Formula & Symmetry & Case & Method & Remark & Specific surface energy [J/m^2] \\
\hline
MgIr2Zn6 & R-3m & (11-20) surface, 14.6 Å film & DFT (r2SCAN) & - & 1.17 \\
InMnCsCl₆(112̄0) slab & P312 & 13.1 Å film & PET-OMat-S (machine-learned potential) & - & 0.11 \\
RhRu₅(100) slab & C2/m & 9.4 Å film & DFT (LDA) & doubtful: it includes the strain energy of another functional's geometry & 3.73 \\
Mg6In2Ga & P-62m & (10-10) surface, 13.9 Å film & DFT (r2SCAN) & - & 0.68 \\